Computed values

| Compound | System | Method | Remark | O K-edge absorption threshold (taken at a cross-section of 0.25 Mb) [eV] | Spectral centroid Ec of the oxygen K-edge absorption in the range 528 to 548 eV [eV] | Location of the 1st of 2 maxima in the O K-edge absorption cross-section [eV] | Energy of the 2nd of 2 maxima in the oxygen K-edge X-ray absorption spectrum [eV] |
|---|---|---|---|---|---|---|---|
| non-crystalline InGaZnO4 | O atom (neighbours Ga at 1.84 Å (which has 5 O), Ga at 1.85 Å (4 O), Zn at 1.91 Å (4 O)), quenched sample no. 7, free of defects, convolved with a 1 eV broadening function, energies calibrated on the observed peak of ZnO | r2SCAN with half a core hole | such values missed their lab check; a learned potential made the glass | 533.19 | 539.18 | 536.3 | 538.1 |